1. hafnium zirconium vanadium sulfide HfZrV<sub>2</sub>S<sub>8</sub> [C2/m, monoclinic], sheet, 1 layer thick: LDA net magnetic moment μ 0.2 Bohr magnetons per atom
2. intermetallic Mn<sub>3</sub>Ni<sub>2</sub> [P4/mmm, tetragonal]: r²SCAN+rVV10 net magnetic moment μ 2.6 Bohr magnetons per atom
3. La2CoPtO6 [P21/c], (010) surface, 11.6 Å film: r²SCAN net magnetic moment μ 0.4 Bohr magnetons per atom
4. intermetallic RuIr<sub>2</sub>Co [I4/mmm, tetragonal]: r²SCAN net magnetic moment μ 0.5 Bohr magnetons per atom
5. NpOSe [P4/nmm], (100) surface, 9.5 Å film: r²SCAN net magnetic moment μ 1.0 Bohr magnetons per atom
6. manganese molybdenum phosphide MnMoP<sub>2</sub> [P6<sub>3</sub>/mmc, hexagonal], (11-20)-oriented surface, 6.4 Å thick: HSE (remark: doubtful) net magnetic moment μ 0.9 Bohr magnetons per atom
7. lukechangite-(Ce) (Ce<sub>2</sub>Na<sub>3</sub>C<sub>4</sub>O<sub>12</sub>F): MGGAC net magnetic moment μ 0.1 Bohr magnetons per atom
8. EuHgPb [P63mc], (10-10) surface, 4.3 Å film: HSEsol net magnetic moment μ 2.4 Bohr magnetons per atom